zincblende silicon carbide, nearest-neighbor V_Si–H_i pair, 3C polytype, charge -1, C3v symmetry, local vibrational mode: the highest of 2, mainly a stretch of C-H
functional: DFT-r2SCAN
anharmonic fundamental wavenumber (along this mode alone): 2861 cm-1
anharmonic first-overtone wavenumber: 5571 cm-1
anharmonic fundamental wavenumber (with D in place of H): 2126 cm-1
anharmonic H/D wavenumber ratio: 1.345
anharmonic change of the wavenumber (from the harmonic one): -4.8 %

hexagonal boron nitride, nearest-neighbor N_B–H_i pair, at the measured lattice, charge 0, Cs symmetry, local vibrational mode: the only one, mainly a stretch of N-H
functional: DFT-r2SCAN
anharmonic fundamental wavenumber (along this mode alone): 3472 cm-1
anharmonic first-overtone wavenumber: 6803 cm-1
anharmonic fundamental wavenumber (with D in place of H): 2567 cm-1
anharmonic H/D wavenumber ratio: 1.352
anharmonic change of the wavenumber (from the harmonic one): -3.8 %

anatase titanium dioxide, nearest-neighbor Y_Ti–H_i pair, charge 0, C1 but nearly Cs symmetry, local vibrational mode: the highest of 2, mainly a stretch of O-H
functional: DFT-r2SCAN
anharmonic fundamental wavenumber (along this mode alone): 3463 cm-1
anharmonic first-overtone wavenumber: 6749 cm-1
anharmonic fundamental wavenumber (with D in place of H): 2553 cm-1
anharmonic H/D wavenumber ratio: 1.357
anharmonic change of the wavenumber (from the harmonic one): -4.7 %

AlN (aluminum nitride), nearest-neighbor Ca_Al–H_i pair, charge 0, Cs symmetry, local vibrational mode: the highest of 3, mainly a stretch of N-H
functional: DFT-r2SCAN
anharmonic fundamental wavenumber (along this mode alone): 3216 cm-1
anharmonic first-overtone wavenumber: 6270 cm-1
anharmonic fundamental wavenumber (with D in place of H): 2377 cm-1
anharmonic H/D wavenumber ratio: 1.353
anharmonic change of the wavenumber (from the harmonic one): -4.6 %